DFT results

Compound & System & Method & Remark & Co 2p3/2 CLS relative to the substrate component [eV] \\
\hline
clean (0001) surface of cobalt & surface Co atom (bonded to 9 Co, and to 2 Si of the adsorbate; 0.1 Å above the adsorbate-free surface's top heavy atom) beside reacted Si2Cl6 (split into Cl3Si2 (on Co) and 3 × Cl (on Co)), coverage 1.19 per nm² & PBEsol ΔSCF on r2SCAN+rVV10 geometries & its lab check passed, but had no case like this; other products may be lower; about the mean of a spin-split line & 0.01 \\